Calculated properties

We ran GGA-PBEsol on NbWC [P3m1] and found that its resistivity ρ at 300 K is 10.8 μΩ cm.

We ran HSE06 on MnCuP4 [P2/m] and found that its density of states within about 0.2 eV of the Fermi energy is 0.272 states/eV per atom, its Voigt–Reuss–Hill shear modulus is 73.69 GPa, its Young's modulus (Voigt–Reuss–Hill average) is 190.3 GPa, its ν_H is 0.291, its v_L (polycrystal) is 7.089 km s⁻¹ and its transverse sound velocity v_t of the polycrystalline aggregate is 3.846 km s⁻¹.

When ordered Hg0.75Zn0.25Te [Amm2] is calculated with HSE12, the calculated energy band gap is 0.63 eV.

We ran r²SCAN+D3(BJ) on MgV2F6 [C2/m] (remark: not the ground state; without LO-TO splitting) and found that its highest phonon wavenumber at q = 0 (without LO–TO splitting) is 488 cm-1.